Relaxed structures from a DFT study of the reaction GeCl4(g) → GeCl3* + Cl* (dissociative adsorption; GeCl3 goes to the Sn atom and Cl to the Ge atom) at neighbouring atoms of two dimers in one row (bare Ge and bare Sn) on otherwise H-covered Ge(001)-2×1

They can include metastable forms and reference structures, such as a clean host or a free molecule. Learned potentials proposed many of the starting structures, and made any amorphous part.

A slab (Cl4Ge112H46Sn), relaxed in r2SCAN+rVV10 with the first 64 atoms held:
163
Lattice="16.001 0 0 0 16.001 0 0 0 27.5" pbc="T T F"
H 2 0.829 6
H 6 0.829 6
H 10.001 0.829 6
H 14.001 0.829 6
H 2 3.171 6
H 6 3.171 6
H 10.001 3.171 6
H 14.001 3.171 6
H 2 4.829 6
H 6 4.829 6
H 10.001 4.829 6
H 14.001 4.829 6
H 2 7.171 6
H 6 7.171 6
H 10.001 7.171 6
H 14.001 7.171 6
H 2 8.83 6
H 6 8.83 6
H 10.001 8.83 6
H 14.001 8.83 6
H 2 11.172 6
H 6 11.172 6
H 10.001 11.172 6
H 14.001 11.172 6
H 2 12.83 6
H 6 12.83 6
H 10.001 12.83 6
H 14.001 12.83 6
H 2 15.172 6
H 6 15.172 6
H 10.001 15.172 6
H 14.001 15.172 6
Ge 2 2 7
Ge 6 2 7
Ge 10.001 2 7
Ge 14.001 2 7
Ge 2 6 7
Ge 6 6 7
Ge 10.001 6 7
Ge 14.001 6 7
Ge 2 10.001 7
Ge 6 10.001 7
Ge 10.001 10.001 7
Ge 14.001 10.001 7
Ge 2 14.001 7
Ge 6 14.001 7
Ge 10.001 14.001 7
Ge 14.001 14.001 7
Ge 0 2 8.414
Ge 4 2 8.414
Ge 8.001 2 8.414
Ge 12.001 2 8.414
Ge 0 6 8.414
Ge 4 6 8.414
Ge 8.001 6 8.414
Ge 12.001 6 8.414
Ge 0 10.001 8.414
Ge 4 10.001 8.414
Ge 8.001 10.001 8.414
Ge 12.001 10.001 8.414
Ge 0 14.001 8.414
Ge 4 14.001 8.414
Ge 8.001 14.001 8.414
Ge 12.001 14.001 8.414
Ge 4.037 0.001 9.824
Ge 7.975 -0.001 9.829
Ge 15.972 0 9.819
Ge 4.026 3.999 9.816
Ge 7.96 4.001 9.819
Ge 12.035 4.002 9.817
Ge 15.973 3.999 9.816
Ge 4.033 8.001 9.821
Ge 7.973 8.003 9.828
Ge 12.038 8.003 9.822
Ge 15.976 8.001 9.818
Ge 4.033 12.003 9.823
Ge 7.958 11.998 9.83
Ge 12.02 11.995 9.834
Ge 15.968 12.003 9.819
Ge 12.027 15.999 9.827
Ge 2 3.996 11.147
Ge 9.996 3.982 11.135
Ge 2 12.005 11.144
Ge 2.003 15.998 11.145
Ge 2.003 8.003 11.15
Ge 10.008 8.022 11.158
Ge 9.98 12.009 11.173
Ge 10.001 15.974 11.168
Ge 5.988 3.991 11.312
Ge 14.007 3.988 11.305
Ge 6.001 8.009 11.321
Ge 14.01 8.006 11.311
Ge 5.991 12.016 11.333
Ge 14.003 12.015 11.312
Ge 6.005 15.994 11.325
Ge 14.004 15.998 11.312
Ge 2.002 1.996 12.508
Ge 10.005 1.993 12.508
Ge 2.002 5.997 12.507
Ge 10.024 6 12.49
Ge 2.003 10.007 12.508
Ge 2.004 14.001 12.513
Ge 10.022 10.002 12.575
Ge 9.983 13.985 12.567
Ge 14.022 5.991 12.747
Ge 6.003 2.001 12.782
Ge 14.005 1.995 12.772
Ge 5.969 5.996 12.764
Ge 5.994 10.002 12.787
Ge 14.015 10.014 12.758
Ge 6.036 14.012 12.811
Ge 13.994 14.01 12.783
Ge 8.088 5.934 14.045
Ge 11.921 5.978 14.04
Ge 0.118 1.994 14.065
Ge 3.883 1.994 14.069
Ge 8.125 2.005 14.066
Ge 11.892 1.986 14.062
Ge 0.114 5.993 14.056
Ge 3.869 6 14.085
Ge 0.115 10.015 14.054
Ge 3.877 10.005 14.076
Ge 11.943 10.088 14.095
Ge 8.065 10.197 14.146
Ge 0.116 14.003 14.064
Ge 3.894 14.002 14.064
Ge 11.893 13.977 14.092
Ge 8.123 13.933 14.154
Ge 8.874 8.055 14.903
Ge 11.353 8.018 15.248
Ge 8.743 0.001 15.31
Ge 0.741 3.997 15.324
Ge 3.235 3.989 15.33
Ge 8.797 3.985 15.335
Ge 11.286 3.996 15.321
Ge 0.717 8.005 15.302
Ge 3.202 8.007 15.32
Ge 0.75 12.006 15.329
Ge 3.247 12.009 15.332
Ge 0.753 15.998 15.329
Ge 3.247 15.996 15.331
Ge 11.243 15.995 15.325
Ge 11.307 12.026 15.453
Sn 8.605 12.054 16.046
H 0.188 8 16.747
H 12.203 12.016 16.712
H 0.214 0.001 16.771
H 3.782 0.004 16.773
H 11.781 0.026 16.767
H 8.238 0.053 16.765
H 0.205 4.003 16.767
H 3.758 3.979 16.778
H 8.251 4.026 16.771
H 11.814 4.018 16.766
H 3.66 8.005 16.783
H 11.651 7.965 16.758
H 0.21 11.997 16.769
H 3.783 12.004 16.776
Cl 5.875 6.072 17.453
Cl 6.024 9.55 17.695
Cl 8.865 7.659 18.04
Ge 6.768 7.718 18.436
Cl 6.449 7.58 20.518

A slab (Cl4Ge112H46Sn), relaxed in r2SCAN+rVV10 with the first 64 atoms held:
163
Lattice="16.001 0 0 0 16.001 0 0 0 27.5" pbc="T T F"
H 2 0.829 6
H 6 0.829 6
H 10.001 0.829 6
H 14.001 0.829 6
H 2 3.171 6
H 6 3.171 6
H 10.001 3.171 6
H 14.001 3.171 6
H 2 4.829 6
H 6 4.829 6
H 10.001 4.829 6
H 14.001 4.829 6
H 2 7.171 6
H 6 7.171 6
H 10.001 7.171 6
H 14.001 7.171 6
H 2 8.83 6
H 6 8.83 6
H 10.001 8.83 6
H 14.001 8.83 6
H 2 11.172 6
H 6 11.172 6
H 10.001 11.172 6
H 14.001 11.172 6
H 2 12.83 6
H 6 12.83 6
H 10.001 12.83 6
H 14.001 12.83 6
H 2 15.172 6
H 6 15.172 6
H 10.001 15.172 6
H 14.001 15.172 6
Ge 2 2 7
Ge 6 2 7
Ge 10.001 2 7
Ge 14.001 2 7
Ge 2 6 7
Ge 6 6 7
Ge 10.001 6 7
Ge 14.001 6 7
Ge 2 10.001 7
Ge 6 10.001 7
Ge 10.001 10.001 7
Ge 14.001 10.001 7
Ge 2 14.001 7
Ge 6 14.001 7
Ge 10.001 14.001 7
Ge 14.001 14.001 7
Ge 0 2 8.414
Ge 4 2 8.414
Ge 8.001 2 8.414
Ge 12.001 2 8.414
Ge 0 6 8.414
Ge 4 6 8.414
Ge 8.001 6 8.414
Ge 12.001 6 8.414
Ge 0 10.001 8.414
Ge 4 10.001 8.414
Ge 8.001 10.001 8.414
Ge 12.001 10.001 8.414
Ge 0 14.001 8.414
Ge 4 14.001 8.414
Ge 8.001 14.001 8.414
Ge 12.001 14.001 8.414
Ge 4.035 0 9.822
Ge 7.975 -0.002 9.827
Ge 15.971 0 9.821
Ge 4.023 3.999 9.816
Ge 7.962 4.002 9.82
Ge 12.035 4.005 9.822
Ge 15.972 4 9.82
Ge 4.031 7.999 9.819
Ge 7.974 8.002 9.827
Ge 12.04 8.001 9.823
Ge 15.975 8 9.82
Ge 4.03 12.003 9.82
Ge 7.962 11.999 9.827
Ge 12.026 11.996 9.832
Ge 15.967 12.003 9.82
Ge 12.03 15.997 9.826
Ge 2.002 -0.001 11.146
Ge 9.994 3.988 11.142
Ge 1.999 12.006 11.144
Ge 2 4 11.152
Ge 2.003 8.002 11.15
Ge 10.01 8.02 11.156
Ge 9.986 12.012 11.165
Ge 10.003 15.97 11.163
Ge 5.988 3.988 11.309
Ge 14.007 3.994 11.316
Ge 5.999 8.003 11.314
Ge 14.01 8.004 11.318
Ge 5.991 12.019 11.322
Ge 14.005 12.01 11.32
Ge 6.002 15.992 11.319
Ge 14.004 15.997 11.315
Ge 2.003 1.998 12.51
Ge 10.01 1.987 12.5
Ge 2.004 6.002 12.514
Ge 10.022 6.008 12.507
Ge 2.003 10.007 12.506
Ge 2.003 14.003 12.512
Ge 10.037 10.005 12.557
Ge 9.983 13.983 12.565
Ge 6 1.996 12.773
Ge 14.006 1.994 12.777
Ge 5.969 5.992 12.76
Ge 14.021 5.997 12.769
Ge 5.99 10.003 12.763
Ge 14.019 10.008 12.773
Ge 6.032 14.011 12.804
Ge 13.992 14.007 12.788
Ge 8.125 1.988 14.044
Ge 0.12 1.996 14.069
Ge 3.885 1.995 14.069
Ge 11.89 1.984 14.064
Ge 8.073 5.922 14.061
Ge 0.124 6.002 14.073
Ge 3.877 6.002 14.088
Ge 11.914 5.984 14.066
Ge 0.126 10.01 14.066
Ge 3.884 10.01 14.063
Ge 11.938 10.078 14.104
Ge 8.068 10.177 14.095
Ge 8.117 13.931 14.146
Ge 0.117 14.002 14.066
Ge 3.894 14.004 14.061
Ge 11.888 13.973 14.096
Ge 8.85 8.052 14.9
Ge 0.749 3.997 15.33
Ge 3.243 3.991 15.333
Ge 8.785 3.955 15.324
Ge 11.273 3.988 15.328
Ge 0.752 8.009 15.325
Ge 3.246 8.017 15.33
Ge 11.328 8.024 15.279
Ge 0.759 12.007 15.331
Ge 3.256 12.009 15.328
Ge 0.756 15.998 15.331
Ge 3.251 15.996 15.33
Ge 8.737 15.996 15.306
Ge 11.237 15.992 15.326
Ge 11.296 12.02 15.453
Sn 8.587 12.021 16.007
H 8.221 3.945 16.749
H 12.177 12.011 16.723
H 0.219 0.002 16.773
H 3.787 0.002 16.772
H 11.772 0.024 16.77
H 8.226 0.057 16.758
H 0.215 3.998 16.773
H 3.768 3.982 16.78
H 11.791 4.002 16.777
H 0.219 8.007 16.769
H 3.764 8.036 16.777
H 11.63 7.989 16.786
H 0.222 11.999 16.772
H 3.796 11.999 16.768
Cl 6.004 5.949 17.502
Cl 7.476 9.072 17.87
Cl 9.339 6.243 18.444
Ge 7.398 7.082 18.63
Cl 6.817 7.096 20.663

A slab (Cl4Ge112H46Sn), relaxed in r2SCAN+rVV10 with the first 64 atoms held:
163
Lattice="16.001 0 0 0 16.001 0 0 0 27.5" pbc="T T F"
H 2 0.829 6
H 6 0.829 6
H 10.001 0.829 6
H 14.001 0.829 6
H 2 3.171 6
H 6 3.171 6
H 10.001 3.171 6
H 14.001 3.171 6
H 2 4.829 6
H 6 4.829 6
H 10.001 4.829 6
H 14.001 4.829 6
H 2 7.171 6
H 6 7.171 6
H 10.001 7.171 6
H 14.001 7.171 6
H 2 8.83 6
H 6 8.83 6
H 10.001 8.83 6
H 14.001 8.83 6
H 2 11.172 6
H 6 11.172 6
H 10.001 11.172 6
H 14.001 11.172 6
H 2 12.83 6
H 6 12.83 6
H 10.001 12.83 6
H 14.001 12.83 6
H 2 15.172 6
H 6 15.172 6
H 10.001 15.172 6
H 14.001 15.172 6
Ge 2 2 7
Ge 6 2 7
Ge 10.001 2 7
Ge 14.001 2 7
Ge 2 6 7
Ge 6 6 7
Ge 10.001 6 7
Ge 14.001 6 7
Ge 2 10.001 7
Ge 6 10.001 7
Ge 10.001 10.001 7
Ge 14.001 10.001 7
Ge 2 14.001 7
Ge 6 14.001 7
Ge 10.001 14.001 7
Ge 14.001 14.001 7
Ge 0 2 8.414
Ge 4 2 8.414
Ge 8.001 2 8.414
Ge 12.001 2 8.414
Ge 0 6 8.414
Ge 4 6 8.414
Ge 8.001 6 8.414
Ge 12.001 6 8.414
Ge 0 10.001 8.414
Ge 4 10.001 8.414
Ge 8.001 10.001 8.414
Ge 12.001 10.001 8.414
Ge 0 14.001 8.414
Ge 4 14.001 8.414
Ge 8.001 14.001 8.414
Ge 12.001 14.001 8.414
Ge 4.035 0 9.822
Ge 7.975 -0.002 9.827
Ge 15.972 0.001 9.821
Ge 4.023 3.999 9.816
Ge 7.962 4.002 9.82
Ge 12.034 4.005 9.823
Ge 15.971 4 9.82
Ge 4.03 7.999 9.819
Ge 7.973 8.002 9.826
Ge 12.039 8.001 9.823
Ge 15.974 8 9.82
Ge 4.03 12.004 9.82
Ge 7.962 11.999 9.827
Ge 12.026 11.997 9.832
Ge 15.967 12.003 9.82
Ge 12.03 15.997 9.826
Ge 2.002 -0.001 11.146
Ge 9.994 3.99 11.144
Ge 1.999 12.005 11.144
Ge 1.999 4 11.151
Ge 2.003 8.002 11.15
Ge 10.009 8.019 11.157
Ge 9.987 12.013 11.165
Ge 10.004 15.971 11.163
Ge 5.988 3.988 11.308
Ge 14.006 3.994 11.318
Ge 5.999 8.004 11.313
Ge 14.009 8.004 11.319
Ge 5.99 12.018 11.321
Ge 14.004 12.01 11.32
Ge 6.002 15.992 11.319
Ge 14.004 15.997 11.315
Ge 2.003 1.998 12.511
Ge 10.011 1.988 12.499
Ge 2.004 6.001 12.514
Ge 10.02 6.01 12.511
Ge 2.003 10.006 12.507
Ge 2.003 14.002 12.512
Ge 10.034 10.006 12.555
Ge 9.983 13.983 12.565
Ge 5.999 1.996 12.772
Ge 14.006 1.995 12.778
Ge 5.969 5.992 12.759
Ge 14.019 5.997 12.771
Ge 5.991 10.004 12.761
Ge 14.018 10.007 12.773
Ge 6.031 14.01 12.803
Ge 13.993 14.007 12.788
Ge 8.124 1.987 14.04
Ge 0.121 1.996 14.07
Ge 3.886 1.995 14.07
Ge 11.89 1.983 14.065
Ge 8.069 5.922 14.065
Ge 0.125 6.002 14.074
Ge 3.878 6.001 14.086
Ge 11.912 5.985 14.071
Ge 0.126 10.009 14.066
Ge 3.885 10.01 14.062
Ge 11.935 10.077 14.102
Ge 8.07 10.176 14.091
Ge 8.116 13.931 14.147
Ge 0.117 14.002 14.066
Ge 3.894 14.003 14.06
Ge 11.889 13.973 14.095
Ge 8.844 8.051 14.908
Ge 0.751 3.997 15.331
Ge 3.246 3.992 15.334
Ge 8.781 3.951 15.322
Ge 11.269 3.987 15.33
Ge 0.754 8.008 15.326
Ge 3.249 8.015 15.329
Ge 11.323 8.025 15.283
Ge 0.759 12.006 15.33
Ge 3.256 12.009 15.327
Ge 0.756 15.998 15.331
Ge 3.251 15.995 15.33
Ge 8.737 15.997 15.304
Ge 11.237 15.991 15.326
Ge 11.295 12.019 15.45
Sn 8.587 12.019 16.003
H 8.212 3.937 16.745
H 12.176 12.008 16.72
H 0.22 0.001 16.773
H 3.788 0.001 16.771
H 11.77 0.023 16.77
H 8.224 0.06 16.756
H 0.218 3.998 16.774
H 3.774 3.987 16.78
H 11.786 3.999 16.78
H 0.221 8.007 16.77
H 3.77 8.03 16.775
H 11.623 7.994 16.79
H 0.223 11.999 16.772
H 3.796 12 16.767
Cl 6.051 5.965 17.576
Cl 7.654 9.026 17.87
Cl 9.416 6.13 18.464
Ge 7.515 7.05 18.663
Cl 6.969 7.129 20.704
